Ga5As2Sb3 (R3m), (11-20) surface, 8.5 Å film; r2SCAN+rVV10; theoretical direct band gap: 1.149 eV
BaZrTe6 (Amm2, orthorhombic); LDA (remark: doubtful); DOS near EF (about ±0.2 eV): 0.376 states/eV per atom
TaMoS4 (P-6m2, hexagonal), Nb_Mo, 1-in-4 replacement; r2SCAN+rVV10; substitution energy E_sub: -0.81 eV
Zr2NbMoC4 (C2/m, monoclinic); PBEsol (remark: doubtful: it includes the strain energy of another functional's geometry); formation energy from the elements: -0.65 eV/atom
SiGe (I-4m2, tetragonal), neutral Cu_i, in the silicon-rich limit, using a cell of 30 atoms; PBE; formation energy: 1.58 eV
SnSTe (P3m1), sheet, 2 layers; rev-vdW-DF2; DOS near EF (about ±0.2 eV): 0.424 states/eV per atom
CdAs2 (I4_122, tetragonal); PBEsol; theoretical widest band gap in the vicinity of the Fermi level: 0.253 eV; theoretical energy separation between the highest filled and lowest empty states: 0.253 eV [measured: band gap = 1.0 eV (approximate value, crystalline)]
InAlO3 (Cm, monoclinic); PBE+D3(BJ); theoretical band gap Eg: 1.93 eV
β-Y2Si2O7; r2SCAN (remark: doubtful: it includes the strain energy of another functional's geometry); formation energy from the elements: -3.55 eV/atom
perovskite MgGeO3(001) surface, film thickness 9.9 Å; WC; EA: 4.82 eV
TaTi3Se8 (P-3m1, trigonal), neutral V_Ti (site 2 of 2), supercell size: 36 atoms, reference: pure elements; MACE-MPA-0 (machine-learned potential) (remark: doubtful: it includes the strain energy of another functional's geometry); formation energy: 5.26 eV
ZrHf5C3N3 (Cm, monoclinic); PBE; DOS near EF (about ±0.4 eV): 0.243 states/eV per atom; E_mix (ref. ZrHf5N6 and ZrHf5C6, both C2/m): -59.77 meV/atom
Zn5SeTe4 (R3m, rhombohedral); PET-MAD-S 1.6 (machine-learned potential); volume per atom: 27.3 Å3/atom
rutile VO2(100) surface (P4_2/mnm, tetragonal), film thickness 9.1 Å; PBEsol (remark: doubtful); surface energy per unit area: 0.71 J/m2
FeB-type TiSi (Pnma, orthorhombic), neutral V_Si, cell size N_atoms = 32; PBEsol; average outward breathing displacement of the defect's nearest neighbours: -0.024 Å; greatest distance moved by any host atom: 0.131 Å
Sr2MgH6, slab cut parallel to the (10-10) plane, slab thickness of about 9 Å, surface indexed in the ordered cell; PBE; EA: 1.26 eV